crystal  space group  system  functional  remark  result
Cu (copper)  #225  Ta_Cu–Ta_Cu defect pair, separated by 3.57 Å, their lattice sites by 3.57 Å, 4 host atoms adjacent to both, 108-site supercell  r2SCAN  -  magnetic moment of Ta 0.00 μB
O/Nb(110) with 26.1 O atoms nm⁻² adsorbed on the originally clean surface  -  removal of one surface atom as Nb(g), 0.92 nm² slab cell  RPBE//r2SCAN+rVV10  not checked against measurements; a rebuilt layer, which a real surface needn't reach; an upper bound  removal energy (at the easiest site found, with any ligands taken from the surface) 7.83 eV
amorphous HfO2 on monolayer MoS2  -  O atom (bonded to 3 Hf at 1.98 to 2.20 Å; 2.4 Å from the defect's centre; 2.6 Å into the amorphous HfO2 from the interface) at an O dangling bond (backed by three Hf) (charge -1; 1.5 Å into the amorphous HfO2 from the interface) in a stack  HSE06 ΔSCF on HSE06+D3(BJ) geometries  atoms' shifts narrowly missed their lab check; one small model of the interface  core-level O 1s binding-energy shift (relative to the same atom without the defect) -0.22 eV
reaction in which OH⁻ cleaves the Zr–N bond of ZrF3-NHZr(OH)3, a model fragment of an oxidised zirconium nitride surface, in an aqueous medium  -  with 3 extra water molecules treated explicitly, 1 mol L⁻¹ etchant, via hydrolysis  ωB97M-V/SMD//B3LYP-D4  this method missed its lab check; includes the metal's uptake of water; the metal may hold too few waters; forms with a further bridge, which can be much lower, were left out  electronic energy of the reactant complex relative to the separated reactants -312.0 kJ/mol
gas-phase reaction CH2CCHCHCHCCH → CH2CCHCCCCH + H2  -  -  r2SCAN-D4//PBE0-D3(BJ)  not checked against measurements  reaction enthalpy at 298 K 177.4 kJ/mol
monoclinic hafnium oxide  #14  Ta_Hf-Si_Hf associate, C1 geometry, q = 0  RPBE at r2SCAN's lattice  -  mean distance from Si to 3 O neighbours (for the defect's Si) 1.703 Å
a (100) superlattice of anatase TiO2 and ZrO2  -  2 and 2 cation planes in turn, stress-free, space group P2/c  HSE06 on r2SCAN+rVV10 geometries  not checked against measurements  theoretical band gap 4.3 eV
amorphous 5:1:6 indium-gallium-zinc oxide  -  O atom (of those within 4 Å) whose 1s level changes most at an O vacancy (charge +2)  LAK ΔSCF on r2SCAN geometries  not checked against measurements; a learned potential made the glass; without the cell's charged background, about 0.2 eV higher per unit of positive charge; some sites aren't minima in HSE06; some sites include a lasting rearrangement of the glass  core-level O 1s binding-energy shift (relative to its element's mean in the defect-free film, mean over the 5 sites where it's bonded to 1 In and 3 Zn) 0.61 eV
the reaction Ru(EtCp)2* → Ru(EtCp)* + (EtCp)* on Ru(0001) precovered with 7.5 CO per nm²  -  1.59 nm² cell  r2SCAN+rVV10//rev-vdW-DF2  the same calculation in rev-vdW-DF2 missed its lab check on clean surfaces' barriers; DFT didn't follow the whole path  activation barrier from the adsorbed reactant 1.26 eV
reaction AlH(Me-amd)* → Al(Me-amd)* + H* on Al/Cu-terminated θ-CuAl2(101)  -  Me-amd: N,N'-dimethylacetamidinate  r2SCAN+rVV10//rev-vdW-DF2  this method puts whole depositions too far uphill  reaction energy (each species adsorbed separately) -0.37 eV
reaction of adsorbed RhCl(PF3)2 with adsorbed Zn to give adsorbed Rh(PF3)2 and adsorbed ZnCl on Rh(111) pre-covered with 15.9 Zn atoms per nm²  -  slab cell with a surface area of 1.57 nm²  RPBE//rev-vdW-DF2  it may split as it lands; the barrier may be too low, as DFT didn't follow the whole path; no saddle, as the path falls straight to the products; the top lies below the separated reactants or products  energy of the proposed path's top above the separately adsorbed reactants -0.13 eV
the gas-phase protolysis WBr4I + HI → WBr3I2 + HBr  -  -  ωB97X-D3(BJ)  -  W-I distance (new bond in the first product) 2.57 Å; W-I Mayer bond order (new bond in the first product) 1.25; Hirshfeld charge on the W in the first product 0.32 e; H-Br distance (new bond in the second product) 1.42 Å; H-Br Mayer bond order (new bond in the second product) 0.99